the reaction RhCl3* → RhCl2* + Cl* on Rh(111) precovered with 9.9 CO per nm², 1.01 nm² cell / r2SCAN+rVV10//rev-vdW-DF2 (remark: the same calculation in rev-vdW-DF2 missed its lab check on clean surfaces' barriers; the slab's lower magnetic state isn't used; the clean surface's value is doubtful) / change in transition-state energy from the clean surface, with both energies relative to the gas 3.26 eV